Calculated properties

compound	functional	remark	result
TaB (111) [Cmcm] on a Te (10-10) [P3_121] substrate	r²SCAN+rVV10	-	shortest distance across the interface 2.26 Å; interfacial dipole shift -0.21 eV
Ir3La/Al2O3	r²SCAN with HSE06 band edges	a learned potential made the glass; doubtful	p-type SBH 4.544 eV
3C-SiC (110)/VPd3 interface	r²SCAN with HSE06 band edges	this method failed its lab check	n-type SBH 0.67 eV; p-type SBH 1.55 eV
interface of NaTaO3 with K0.5Na0.5NbO3, strained to NaTaO3 (001)	a dielectric-dependent hybrid with spin–orbit coupling	this method failed a lab check: barrier for electrons	conduction band discontinuity ΔEc (positive if higher in K0.5Na0.5NbO3) -0.963 eV